(100) tetragonal V7Sn surface [I4/mmm], 10.6 Å thick
functional: LDA
work function: 4.9 eV

trigonal Mg3Sc9O2 [P-3m1], substitutional Ca impurity at the Mg site (Ca_Mg) (site 2 of 2), site fraction 1/6
functional: r2SCAN
substitution energy: 1.9 eV

ZrSnS3Se [Pmn21], sheet, 2 layers
functional: HISS+SOC
theoretical band gap: 1.1 eV

(111) cubic triplatinum tetroxide surface [Pm-3n], 4.8 Å thick
functional: HSE06
remark: doubtful: it includes the strain energy of another functional's geometry
surface energy: 1.9 J/m²

TiIr8 [I4/mmm], (110) surface, 5.7 Å film
functional: r2SCAN
density of states within about 0.2 eV of the Fermi level: 1.186 states/eV per atom

Ti3PtSe6 [R-3], neutral O interstitial, 30-atom cell
functional: r2SCAN
remark: doubtful: the average over energy may be far from the value at the Fermi level itself, and can even change the other way
density of states within about 0.4 eV of the Fermi level: 0.480 states/eV per atom

(11-20) rhombohedral PdNiF2 surface [R-3m], 4.3 Å thick
functional: BLYP
density of states within about 0.2 eV of the Fermi level: 0.841 states/eV per atom
spin polarisation near the Fermi level: -85.39 %
largest spin moment on one atom: 1.507 μB

monoclinic ZrSnGeSiO8 [Pm]
functional: PBEsol
remark: doubtful: the cell and its end members may not have kept one structure
energy of mixing from Sn2GeSiO8 and Zr2GeSiO8 in the P2/m structure: -0.520 meV/atom

hexagonal Ti3Co3Ge2Si [P-62m], substitutional Ru impurity at the Co site (Ru_Co), x_Ru = 16.7%
functional: PBEsol
lattice constant a: 6.174 Å
lattice constant c: 3.628 Å
mean distance from the doped site to its 12 nearest neighbours: 2.662 Å
change in volume per atom: 1.986 %

monoclinic ZrTiS2Se2 [P2/m]
functional: r²SCAN+D3(BJ)
formation energy: -1.5 eV per atom

rhombohedral Hf2TaS3Se3 [R3], freestanding sheet, layer count 1
functional: LDA
density of states within about 0.2 eV of the Fermi level: 0.446 states/eV per atom

(100) orthorhombic LuCoH3 surface [Cmcm], 7.1 Å thick
functional: PBEsol
ionization potential: 3.4 eV